Task: estimate the DFT-r2SCAN result for heavily doped Si (Fd-3m) with Ga substituting for 1.85% of the host atoms (9.2×10²⁰ cm⁻³) (periodic doping, neutral charge state, lattice vectors held at pristine r2SCAN values, -43m symmetry at the dopant) (remark: not checked against measurements).
Answer: average Ga nearest-neighbor distance 2.379 Å, displacement of the Ga atom from its ideal lattice site 0.00 Å and mean bond distance between the atom to be replaced and its first neighbours in the perfect host crystal 2.357 Å

Task: estimate the r2SCAN+rVV10 result for NH2 on the clean wurtzite ZnO(10-10) surface (molecular adsorbate, areal density 0.75 nm⁻²) (remark: a self-trapped state could be lower; the gap nearly closes, so it's sensitive to the cell and method).
Answer: closest bonding distance of adsorbate N to surface Zn 2.02 Å and largest N-H bond length change upon adsorption -0.012 Å